Calculated properties

| compound | symmetry | case | method | remark | result |
|---|---|---|---|---|---|
| GeCSi6 | R3 | -3% biaxial strain in the (0001) plane | LAK | - | near-Fermi-level density of states (DOS, window half-width ≈ 0.2 eV) 0.126 states/eV per atom |
| tetragonal Cr₂NiZn | P4/mmm | - | r²SCAN | not the ground state | near-Fermi-level density of states (DOS, window half-width ≈ 0.2 eV) 1.047 states/eV per atom; average vF 2.629 10⁵ m/s; degree of spin polarisation around EF 50.64 %; maximum atom-resolved spin moment 3.184 μ_B |
| tetragonal VMoS₅ | I4mm | - | GGA-PBEsol | - | near-Fermi-level density of states (DOS, window half-width ≈ 0.2 eV) 0.661 states/eV per atom |
| cubic Ti₃CrN₄ | Pm3̄m | - | GGA-PBEsol | - | near-Fermi-level density of states (DOS, window half-width ≈ 0.2 eV) 0.385 states/eV per atom; degree of spin polarisation around EF -3.27 %; maximum atom-resolved spin moment 1.953 μ_B |